Computed values

HSE06 (relaxed in HSE06) gives a single H trapped at an O vacancy in amorphous In–W–O with an In:W cation ratio of 5:1 (remark: a learned potential made the glass; not checked against measurements; the RPA puts such levels lower in energy; single trapped electrons weren't searched, and may be lower in hybrids; some of its traps are shallow in r2SCAN, and may ionise in a larger cell) a transition energy E(+1/-1), standard deviation over sites of 0.19 eV.
hybrid DFT (HSE06) predicts that V_O in a-In-Y-O (In:Y = 5:1) (remark: a learned potential made the glass; not checked against measurements; the RPA puts such levels lower in energy; some of its traps are shallow in r2SCAN, and may ionise in a larger cell; leaves out sites that trap nothing; at some sites another trap is over 1 eV lower) has a transition energy E(+2/0), standard deviation over sites of 0.44 eV, a standard deviation of the (+2/0) charge transition level over sites, after any downhill hop in each charge state of 0.58 eV and a standard deviation across sites of the ε(+2/0) level, with the +2 and 0 states at the same site of 0.53 eV.